DFT results

## MgMnAu2, (110) film, about 9 Å thick, with Al for the outermost Mg
HSE06 results
calculated energy gap: 0.0 eV

## trigonal CaMg6Y2 intermetallic (P-31m), neutral calcium vacancy, 54 atoms per supercell, pure elements as reference
OFR2 results
remark: doubtful: it includes the strain energy of another functional's geometry
E_form: 1.4 eV

## Sc2Pt9Ni (P4/mmm), Ti substituting for Sc, 1 in 4
PET-OMat-S (machine-learned potential) results
substitution energy E_sub: 0.5 eV

## orthorhombic Ta2Zn3Al3 intermetallic (Pmmm), neutral aluminum-on-tantalum antisite defect, 32 atoms per supercell, pure elements as reference
PET-OMat-S (machine-learned potential) results
E_form: 1.1 eV

## Ni5Zn2As (I4/mmm), (100) surface, 5.4 Å film
r2SCAN+rVV10 results
surface energy per unit area: 2.1 J/m^2

## TiCoAl (Cmcm), (001) surface, 10.0 Å film
LDA results
electron work function: 3.9 eV

## tetragonal NiAgIn4 intermetallic (P4/mmm), neutral indium vacancy, calculated in a cell of 24 atoms
r2SCAN+rVV10 results
density of states within about 0.4 eV of the Fermi energy: 0.401 states/eV per atom

## trigonal hafnium vanadium sulfide (HfVS4) (P-3m1), neutral vanadium-on-hafnium antisite defect, 36 atoms per supercell, pure elements as reference
r2SCAN+D3(BJ) results
remark: doubtful: it includes the strain energy of another functional's geometry
E_form: 2.7 eV

## V2MoB4 (Immm), (100) surface, 4.5 Å film
r2SCAN+SOC results
remark: doubtful: it includes the strain energy of another functional's geometry
surface energy per unit area: 3.5 J/m^2

## Cu2O (P43212), (101) surface, 10.5 Å film
HSE06 results
remark: doubtful: the cells may differ in a second way, such as a distortion that only some of them made, so their differences needn't come from the stated change
calculated direct band gap: 1.752 eV
experimental value: bulk Cu2O (cuprite, Pn-3m): band gap = 2.0 eV

## orthorhombic TiCo6Al5 intermetallic (Cmmm), (010) face, slab thickness = 6.0 Å
HSE06 results
calculated energy gap: 0.0 eV

## copper nickel oxide (CuNiO2), (100) surface slab, slab thickness of about 7 Å, surface indexed in the ordered cell
BEEF-vdW results
density of states within about 0.2 eV of the Fermi energy: 0.257 states/eV per atom
spin polarization around the Fermi energy: 48.24 %
maximum atom-resolved spin moment: 1.225 μ_B

## orthorhombic hafnium titanium nitride (HfTiN2) (Pmmn), (010) face, slab thickness = 6.6 Å
r²SCAN results
surface energy per unit area: 1.6 J/m^2

## tetragonal HfZrSn intermetallic (P4/nmm)
r²SCAN results
a: 4.147 Å
unit-cell parameter c: 7.916 Å
D_calc: 9.475 g/cm³
mean nearest-neighbour (NN) spacing: 2.953 Å
minimum interatomic distance: 2.932 Å

## monoclinic Al6NP3As2 (Pm)
r²SCAN results
volume: 19 A^3/atom

## monoclinic BaSrSiO4 (P21/m), neutral strontium vacancy, 28 atoms per supercell, pure elements as reference
LDA results
remark: doubtful: it includes the strain energy of another functional's geometry
E_form: 9.7 eV

## orthorhombic thallium manganese trichloride(001) slab (Pnma), slab thickness = 7.2 Å
PBEsol+SOC results
remark: doubtful: it includes the strain energy of another functional's geometry
surface energy per unit area: 0.1 J/m^2

## CaGe2O5 (Pbam), V substituting for Ge (6-fold site), 1 in 8
LDA results
cell spin magnetic moment: 1 μ_B
maximum atom-resolved spin moment: 0.909 μ_B

## monoclinic Au4Ag3Cd2 intermetallic (C2/m)
LDA (VWN) results
remark: doubtful
density of states within about 0.4 eV of the Fermi energy: 0.263 states/eV per atom

## MgScS2 (R-3m), (11-20) surface, 3.6 Å film
WC results
density of states within about 0.2 eV of the Fermi energy: 0.843 states/eV per atom

## Zr2VTe6, sheet
TM results
electron work function: 4.9 eV

## tetragonal Ga3Bi intermetallic (P4mm), indium incorporated on the bismuth sublattice, 1 of 8 replaced
HISS results
density of states within about 0.4 eV of the Fermi energy: 0.343 states/eV per atom

## monoclinic CoCu2 intermetallic (P2/m), (001) face, slab thickness = 6.2 Å
r²SCAN results
surface energy per unit area: 1.9 J/m^2

## rhombohedral titanium molybdenum carbide (TiMoC2) (R-3m), lead incorporated on the molybdenum sublattice, 1 of 7 replaced
GGA-PBEsol results
density of states within about 0.4 eV of the Fermi energy: 0.333 states/eV per atom

## TlSe-type InGaSe2(100) slab (I4/mcm), slab thickness = 12.1 Å
r2SCAN+D3(BJ)-ATM results
electron work function: 5.2 eV

## monoclinic Au8In intermetallic (C2/m), (100) face, slab thickness = 12.9 Å
HSE12s results
remark: doubtful
density of states within about 0.2 eV of the Fermi energy: 0.262 states/eV per atom

## tetragonal Ca8AuBi5 intermetallic (I-4), neutral native bismuth interstitial, 28 atoms per supercell, pure elements as reference
r²SCAN results
remark: doubtful: it includes the strain energy of another functional's geometry
E_form: 0.1 eV

## WTiMo2S8 (Pmm2), neutral Mo interstitial, 24-atom cell
HSE06+D3(BJ) results
remark: doubtful: the cells may differ in a second way, such as a distortion that only some of them made, so their differences needn't come from the stated change
density of states within about 0.4 eV of the Fermi energy: 0.174 states/eV per atom

## rhombohedral LaNiCuGa intermetallic (R3m), (11-20) face, slab thickness = 6.3 Å
HSE06 results
calculated energy gap: 0.0 eV

## tetragonal lanthanum copper oxide (La4Cu2O) (I4/mmm)
BEEF-vdW results
density of states within about 0.4 eV of the Fermi energy: 0.901 states/eV per atom

## rhombohedral lanthanum cobalt manganese oxide(11-20) slab, slab thickness = 8.2 Å
r²SCAN results
maximum atom-resolved spin moment: 2.736 μ_B

## K2CdSiTe4, (100) surface slab, slab thickness of about 13 Å, surface indexed in the ordered cell
HSE12s results
calculated energy gap: 2.0 eV